Simulation summary

CaZn2Ti2O7 in Imm2; DFT-r2SCAN; linear pressure coefficient of Eg: 6.2 meV/GPa; computed volume deformation potential of the band gap aV: -0.70 eV; computed logarithmic volume derivative of the minimum direct bandgap: 0.39 eV; bulk modulus: 114 GPa
AgAl3As2Se2 in P-4m2; DFT-r2SCAN; linear pressure coefficient of Eg: 64.1 meV/GPa; computed volume deformation potential of the band gap aV: -4.26 eV; computed logarithmic volume derivative of the minimum direct bandgap: -4.26 eV; bulk modulus: 66.4 GPa
Cd2OS in I-42d; DFT-r2SCAN; linear pressure coefficient of Eg: 16.6 meV/GPa; computed volume deformation potential of the band gap aV: -1.35 eV; computed logarithmic volume derivative of the minimum direct bandgap: -1.35 eV; bulk modulus: 81.4 GPa
La3CuO2S3 in Pnma; DFT-r2SCAN; linear pressure coefficient of Eg: -8.3 meV/GPa; computed volume deformation potential of the band gap aV: 0.75 eV; computed logarithmic volume derivative of the minimum direct bandgap: 0.75 eV; bulk modulus: 89.8 GPa